* the reaction NiCp2(g) + 1/3 Si3H8(g) → NiSi(s) + 2 CpH(g) + 1/3 H2(g): r2SCAN+rVV10//rev-vdW-DF2 (remark: this method missed its lab check, putting depositions too far uphill) ΔE_elec of reaction -1.75 eV, Gibbs free energy of reaction at 200 °C and 1 bar partial pressure of each gas -2.21 eV, Gibbs free energy of reaction at 300 °C and 1 bar partial pressure of each gas -2.32 eV, Gibbs free energy of reaction at 400 °C and 1 bar partial pressure of each gas -2.43 eV
* MgPd₅P in P4/mmm: PBEsol + Boltzmann transport (remark: the same calculation in r2SCAN missed its lab check) ρ_ph along the a axis at 373 K 17.5 micro-ohm cm, phonon-limited electrical resistivity along c at 373 K 11.7 micro-ohm cm, ρ_ph,avg at 373 K (average over directions) 15.0 micro-ohm cm
* H_i in a-In-Ga-Zn-O (In:Ga:Zn = 5:1:6), structure 7, 162 atoms per cell: HSE06 + transition-state theory with r2SCAN prefactors (remark: a learned potential made the glass; the activation energy is too high, to judge by measurements) log₁₀(D / cm² s⁻¹) in charge state +1 at 100 °C -16.3, log₁₀(D / cm² s⁻¹) in charge state +1 at 200 °C -13.2, log₁₀(D / cm² s⁻¹) in charge state +1 at 300 °C -11.2, log₁₀(D / cm² s⁻¹) in charge state +1 at 400 °C -9.8
* InGaZnO₄ in the amorphous state, O atom (bonded to 3 In and 1 Zn; 3.43 Å from the defect) at interstitial H (charge -1; as H on metal; nearest metals Zn at 1.7 Å, In at 1.8 Å, Zn at 2.8 Å, In at 2.8 Å and Ga at 2.9 Å): HSE06 on r2SCAN geometries (remark: such values missed their lab check; a learned potential made the glass; usually not the lowest form at this charge; the sign means little, as η is near 1) ¹⁷O quadrupole coupling constant (C_Q) 2.53 MHz
* Re(0001) with a terrace F coverage of 8.6 nm⁻², etch step *ReF3 + *F → ReF4(g) (the Re is an adatom, and takes F from the terrace), periodic surface cell, 1.05 nm² in area: transition-state theory on rev-vdW-DF2//r2SCAN+rVV10 (remark: not checked against measurements; its electronic state is in doubt; the products lie above the transition state) log10 of the rate constant for crossing the barrier (in s⁻¹) at 25 °C 5.6, log10 of the rate constant for crossing the barrier (in s⁻¹) at 250 °C 8.7, log10 of the rate constant for crossing the barrier (in s⁻¹) at 600 °C 10.4
* GaAs (F-43m) with Mg on 1.56% of the Ga sites (3.4×10²⁰ cm⁻³), periodic array of neutral dopants, at the undoped r2SCAN lattice, no spin-orbit coupling: LAK on r2SCAN geometries (remark: not checked against measurements) doped-to-undoped band velocity ratio at the Fermi surface, corrected for supercell band folding 0.96, unfolded spectral weight at the Fermi level 95 %, contribution of magnesium orbitals to the band on the Fermi surface (FS) 0.4 %, contribution of the replaced host atom to the band at the Fermi surface before doping 0.4 %
* Si(100)-(2×1), with one F on each dimer atom, etch step (*Si)2(*SiF)SiF + HF(g) → (*Si)(*SiF)SiF2 + *SiH (HF breaking the Si-Si back bond; biaxially strained by -2%), 1.14 nm² cell: HSE06-D3(BJ)//r2SCAN+rVV10 (remark: r2SCAN+rVV10 missed its lab check on barriers) barrier height ΔE‡ above the adsorbed pre-reaction complex 1.69 eV, transition state energy E_TS referenced to the free reactants 1.38 eV, backward activation energy E_a,b 1.87 eV, overall activation energy (maximum energy increase from any state to any subsequent state) 1.69 eV
* gas-phase dissociation AlMe2(O2CH) → AlMe(O2CH) + CH3: PBE0-D3(BJ)//ωB97X-D3(BJ) (remark: not checked against measurements) bond dissociation energy (BDE) at 0 K 3.55 eV
* Pca2_1 ZrO₂ (010) slab in vacuum (2 cation layers), polar along c, each face carrying 2 × 2 F in place of 2 O per 27 Å²: LDA on r2SCAN+rVV10 geometries (remark: not checked against measurements; the film left that phase as it relaxed, and what it became depends on the search) area-normalized excess energy ΔE/2A (average of both faces, relative to the crystal and free HF and H₂O at 0 K) -1.488 J m-2, formation energy relative to bulk monoclinic P21/c and gas-phase HF and H₂O at 0 K -1205.2 meV per cation, magnitude of the vacuum potential step across the slab 0.00 eV
* OH⁻ formation from RuF₂(OH) by gas-phase DEA with loss of neutral RuF₂: CCSD(T)//ωB97X-D3(BJ) (remark: not checked against measurements) thermochemical threshold at 0 K 0.62 eV
* amorphous HfO₂ surface bearing 6.7 OH groups per nm², (cyclopentadienyl)tris(dimethylamido)hafnium adsorbed on a full inhibitor layer of butanethiol (bound by BuSH + OH* → C4H9S* + H2O; 3.3 per nm²), 1.19 nm² of surface per supercell: r2SCAN+rVV10 (remark: one patch of a glass that a learned potential made) closest approach of the molecule's H to any inhibitor S atom 2.72 Å, z-position of the precursor Hf relative to the top heavy atom of the undisturbed layer 1.2 Å, net Bader charge on the adsorbed molecule 0.00 e
* In-Ga-Zn oxide (amorphous, 1:2:1 metal atomic ratio), In atom (bonded to 5 O; to 6 O without the defect; 2.47 Å from the defect) at an O vacancy (charge +2; the missing O was bonded to 3 In; nearest metals In at 2.3 Å, In at 2.5 Å, In at 2.7 Å, Ga at 3.3 Å and Ga at 3.9 Å): r2SCAN (remark: such values missed their lab check, which had only other elements; a learned potential made the glass) ¹¹⁵In NMR quadrupolar coupling parameter C_Q -330 MHz, EFG asymmetry parameter η 0.26
* an isolated pair of neutral Fe and Ga atoms, lowest electronic state found, relative to the separate atoms: scalar-relativistic r2SCAN (remark: not checked against measurements) V(r = 1.2 Å) 36.04 eV, V(r = 1.3 Å) 22.13 eV, V(r = 1.4 Å) 13.47 eV, V(r = 1.5 Å) 7.964 eV, V(r = 1.6 Å) 4.433 eV, V(r = 1.8 Å) 0.757 eV
* 3C-SiC, B substitutional on Si, 3C polytype, charge 0, spin 1/2, about C3v symmetry, nucleus: C with 3 Si at 1.86 Å, with the most spin: HSE06 smallest-magnitude principal value of the ¹³C hyperfine tensor 29.4 MHz, principal ¹³C hyperfine coupling constant of intermediate magnitude 29.4 MHz, ¹³C hyperfine principal value A_zz (largest in magnitude) 188 MHz, part of the ¹³C hyperfine constant a_iso due to core-electron spin polarization -60.3 MHz
* bare CoSi2(111), ending in a Si-Co-Si trilayer, surface Co atom (bonded to 7 Si, and to N of the adsorbate; 0.6 Å below the adsorbate-free surface's top heavy atom) beside intact adsorbed Co(CO)3(NO), coverage 0.91 per nm²: PBEsol ΔSCF on r2SCAN+rVV10 geometries (remark: its lab check passed, but had no case like this; at best metastable, as a reacted form is lower) Co 2p3/2 binding energy shift relative to the substrate peak 0.02 eV
* process C₂F₅I(g) + e⁻ → CF₂ICF₂(g) + F⁺(g) + 2e⁻, parent molecule: pentafluoroiodoethane: PBE0-D3(BJ)//ωB97X-D3(BJ) thermochemical threshold at 0 K 22.47 eV
* the reaction W(CH2)* → W* + CH2* on Si-terminated tetragonal WSi2(112): rev-vdW-DF2 r(W···C) of the scissile bond in the transition structure 2.37 Å, magnitude of the imaginary frequency at the transition state in the rigid-slab approximation 312 cm^-1, net Bader charge of the adsorbate at the transition state -0.74 e, ZPE(TS) − ZPE(reactant state) -0.03 eV
* α-SiO₂(0001) (quartz) bearing 9.7 geminal Si-OH groups per nm², ordered monolayer of the aminosilane C22H49NSi (O-H* + R-SiMe2(NMe2) → O-SiMe2R* + HNMe2, R = octadecyl): r2SCAN+rVV10 on rev-vdW-DF2 geometries (remark: this kind of calculation missed its lab check) coverage Γ of lowest E per molecule (tested at 1.95, 2.44 and 3.25) 1.95 molecules/nm²
* layered hexagonal phase of AlN containing calcium at 12.5% and zirconium at 12.5% of the cation sites, constrained to stay flat, fully relaxed Al₃₆Ca₆Zr₆N₄₈ supercell, one special quasi-random structure: r2SCAN+rVV10 mean q_B(Al) 2.50 e, mean q_B(Zr) 2.31 e, mean q_B(Ca) 1.40 e, mean q_B(N) -2.34 e
* a-Si₃N₄ with 4.3 NH₂/nm² and 4.3 NH/nm², dicarbonyl(cyclopentadienyl)(ethyl)ruthenium adsorbed on a full inhibitor layer of acetic acid (bound by AcOH + NH2* → C2H3O2* + NH3; 4.3 per nm²), 1.16 nm² of surface per supercell: optB88-vdW//r2SCAN+rVV10 (remark: not checked against measurements; one patch of a glass that a learned potential made; the slab has a lower form) non-dissociative adsorption energy (negative if bound) -1.03 eV
* substitutional Sc on the Ga site with a paired N vacancy at the 180° domain boundary on the (101̄0) plane in wurtzite GaN, zigzag inversion domain boundary (IDB*), charge state q = +1, defect at fractional coordinates (0.333, 0.667, 0) and (0.333, 0.667, -0.5) of the non-polar parent cell, one defect per 99 Å² of wall, planar wall motion: LDA on r2SCAN+rVV10 geometries (remark: not checked against measurements; uncorrected for its images' field, which can attract the wall) migration barrier for the domain-wall step through the defect, easier direction 3.037 eV, migration barrier for the domain-wall step through the defect, harder direction 3.405 eV, highest overall energy barrier for domain-wall motion past the defect in the easier direction 3.875 eV, maximum cumulative energy rise as the domain wall passes the defect, harder direction 3.935 eV
* gas-phase dissociative ionization e⁻ + GeMe3(acac) → GeMe2(acac)⁺ + CH3 + 2 e⁻, acac: acetylacetonato: PBE0-D3(BJ)//ωB97X-D3(BJ) (remark: not checked against measurements) thermochemical threshold at 0 K 7.45 eV
* aqueous reaction H2O + [PH(O)2(OPH(O)2)]²⁻ → [PH(O)2(OH)]⁻ + [PH(O)2(OH)]⁻, 1 M in pure H2O, no dissociation, no explicit solvent waters: r2SCAN-D4/SMD//B3LYP-D4 (remark: checked against only a few measurements; continuum solvation is poor at so high a charge) reaction Gibbs energy Δ_rG at 25 °C -12.7 kJ/mol
* L12 Al3Lu in Pm-3m, r2SCAN structure: r2SCAN + SOC mean Fermi velocity v_F 10.4 ×10⁵ m/s
* an isolated pair of neutral Kr and Tl atoms, lowest electronic state found, relative to the separate atoms: scalar-relativistic MP2 (remark: not checked against measurements; lacks spin-orbit coupling, which matters here) V(r = 3 Å) 0.129 eV, V(r = 3.25 Å) 0.004 eV, V(r = 3.5 Å) -0.037 eV
* single Al atom adsorbed on Ni(111): RPBE nearest Ni neighbor distance in the transition-state geometry of the most favorable hop 2.31 Å, transition-state height above the clean surface's topmost atom, for the lowest-barrier hop 1.85 Å, Bader charge at the saddle point of the lowest-barrier hop 0.92 e, size of the adatom's Hirshfeld spin moment at the activated state of the easiest hop 0.10 μB
* isolated neutral Ti–Xe diatomic system, lowest state found, referenced to the free atoms: scalar-relativistic CCSD(T) (remark: not checked against measurements) V(r = 0.4 Å) 3650.0 eV, V(r = 0.45 Å) 2663.0 eV, V(r = 0.5 Å) 1969.2 eV, V(r = 0.6 Å) 1091.9 eV, V(r = 0.7 Å) 649.6 eV, V(r = 0.8 Å) 415.7 eV
* isolated neutral Na–Sc diatomic system, lowest-energy state found, separate α and β spatial orbitals: scalar-relativistic r2SCAN expectation value of the S² operator with the atoms 0.125 Å apart 2.00, expectation value of the S² operator with the atoms 0.15 Å apart 2.00, expectation value of the S² operator with the atoms 0.2 Å apart 0.63, expectation value of the S² operator with the atoms 0.25 Å apart 0.00, expectation value of the S² operator with the atoms 0.3 Å apart 0.00, expectation value of the S² operator with the atoms 0.35 Å apart 0.00
* the reaction NH* → H* + N* on Mo(110) precovered with 12.5 NH per nm², 1.12 nm² cell: harmonic transition-state theory on r2SCAN+rVV10//rev-vdW-DF2 (remark: the same calculation in rev-vdW-DF2 missed its lab check on clean surfaces' barriers) log₁₀(k_−1/s⁻¹), reverse step, per site with θ = 1 for each reacting adsorbate, T = 300 °C -1.0
* O-terminated TiN(111) (1 ML of O on the sites of the next N layer, with H on one third of the O atoms), F atom (bonded to Mo; F-Mo 1.84 Å) of intact adsorbed MoF6, adsorption density 1.08 nm⁻²: RPBE ΔSCF on r2SCAN+rVV10 geometries (remark: its lab check passed, but had no case like this; an idealized termination; may be in another magnetic state; a bond of the surface opens) fluorine 1s electron binding energy below the Fermi level after calibration against a single experimental peak 684.23 eV
* Si:Ge (Fd-3m, [Ge] = 7.7×10²⁰ cm⁻³, 1.56% of Si sites), periodic charge-neutral doping, pristine r2SCAN lattice constants, SOC not included: r2SCAN (remark: the same calculation in HSE06 missed its lab check) calculated dopant-induced band-gap change ΔE_g between host-derived band edges -0.005 eV
* β-Ga₂O₃ in C2/m, defect pair of a N substitutional on O and the H interstitial, charge +1, spin 1/2, on the O site with 3 Ga at a mean 1.87 Å, about C1 symmetry, nucleus: O with 3 Ga at 1.84 to 1.94 Å, 2.95 Å from the atom with the most spin: r2SCAN on HSE06 geometries (remark: this charge is never the stable one; in a test radical the isotropic part was over 25% off the all-electron value) ¹⁷O isotropic hyperfine coupling constant -5.82 MHz, anisotropic ¹⁷O hyperfine coupling constant b (A∥ = a + 2b) -5.19 MHz